DFT results

Calculations on Ga3Sr2Zn5 [P-4m2] with DFT-r2SCAN yield a states at the Fermi level per eV per atom of its element (Sr 4d) of 0.68, a states at the Fermi level per eV per atom of its element (Zn 3d) of 0.010, a states at the Fermi level per eV per atom of its element (Ga 4s) of 0.048 and a states at the Fermi level per eV per atom of its element (Ga 4p) of 0.40.

Calculations on AgP2Pt5 [Immm] with DFT-r2SCAN yield a mean Bader charge (Pt) of -0.21 e, a mean Bader charge (Ag) of 0.32 e and a mean Bader charge (P) of 0.37 e.

Calculations on CuI4In [I-4] with r2SCAN+rVV10 yield a nearest neighbours (Cu–I) of 2.60 Å and a nearest neighbours (In–I) of 2.75 Å.

With DFT-r2SCAN, we obtain for Cs3NdAs2O6 [P-3m1] an electron density of states mass of 4.0 m_e, an effective density of conduction states at 300 K of 2e+20 per cm³, a distance to the next conduction band of 0.00 eV, a hole mass of 1.5 m_e, a hole density of states mass of 1.5 m_e and an effective density of valence states at 300 K of 4.6e+19 per cm³.